First-principles data

r²SCAN+rVV10 with independent particles and HSE06's gap predicts that KSbBr4 (Pnna) has an absorption coefficient at 589 nm of 0.00 per μm.

r²SCAN+rVV10 with independent particles and HSE06's gap gives hexagonal perovskite CsCdCl<sub>3</sub> an absorption coefficient at 589 nm of 0.00 per μm.